Simulation summary

the gas-phase dissociation InMe2(OAc) → InMe(OAc) + CH3 was studied in ωB97M-V//ωB97X-D3(BJ) (remark: not checked against measurements), where its bond cleavage energy at 0 K equals 2.82 eV. Within r2SCAN+rVV10, one Ta atom on free-standing monolayer 1H-MoS2 with a vacancy of one Mo and all its six S neighbours (remark: this method missed its lab check; the empty opening is metastable) is found to have an E<sub>sheet</sub> + E<sub>free</sub> atom − E<sub>sheet</sub>+atom at the most stable site of 9.85 eV, an energy at the top of the pass-through barrier, relative to the atom far from the sheet of -8.96 eV, a lowest-energy-site energy with respect to bulk tantalum of -1.54 eV, an energy relative to bulk Ta at the transition state for passing through of -0.65 eV, an energy at the most stable site relative to an adatom on the pristine sheet of -6.73 eV and a ΔE<sub>TS</sub> for passing through the sheet (ref. adatom on pristine sheet) of -5.84 eV. AgAuZn2 (Fm-3m) (r2SCAN structure) was studied in DFT (PBEsol), where its areal ballistic conductance for transport normal to the (001) plane equals 0.888 ×10¹⁵ S/m², its areal ballistic conductance for transport normal to the (110) plane equals 0.868 ×10¹⁵ S/m² and its areal ballistic conductance for transport normal to the (111) plane equals 0.899 ×10¹⁵ S/m². Within ωB97M-V//ωB97X-D3(BJ), gaseous PhCOOH (name: benzoic acid) is found to have a weight of C-centered 2p orbitals in the vertical-ionization hole orbital of 96 % and a root-mean-square radius of the orbital emptied on vertical ionisation of 1.8 Å. Within scalar-relativistic ωB97M-V, a free pair of neutral nitrogen and neon atoms (lowest-lying state found, measured from the free-atom dissociation limit) (remark: not checked against measurements) is found to have an interaction energy at a separation of 1.3 Å of 5.706 eV, an interaction energy at a separation of 1.4 Å of 4.615 eV, an interaction energy at a separation of 1.5 Å of 3.910 eV, an interaction energy at a separation of 1.6 Å of 2.787 eV, an interaction energy at a separation of 1.8 Å of 1.294 eV and an interaction energy at a separation of 2 Å of 0.585 eV. An O atom (bonded to 3 Ga; 3.44 Å from the defect) at an O vacancy holding one H (charge +1; as H on metal; the missing O was bonded to 3 Ga; nearest metals Ga at 1.7 Å, Ga at 1.8 Å, Ga at 2.4 Å, Ga at 3.0 Å and Ga at 3.1 Å) in amorphous form of Ga<sub>2</sub>O<sub>3</sub> was studied in DFT (r2SCAN) (remark: such values missed their lab check; a learned potential made the glass; includes a lasting rearrangement of the glass), where its ¹⁷O NMR quadrupolar coupling parameter C_Q equals 3.63 MHz and its η (EFG) equals 0.14. Within ωB97M-V//ωB97X-D3(BJ), gaseous TeF⁺ (cation of: tellurium monofluoride) is found to have a ground-state multiplicity of 3. the reaction TiCpCl3(g) + 3 Al(CH3)3(g) → TiAl(s) + AlCp(g) + AlCl3(g) + 9/4 C2H4(g) + 9/2 CH4(g) was studied in ωB97M(2) with measured sublimation enthalpies and rev-vdW-DF2's formation energy of the solid (remark: the same calculation in ωB97M-V missed its lab check), where its heat of reaction at 298 K (ΔH) equals 0.87 eV.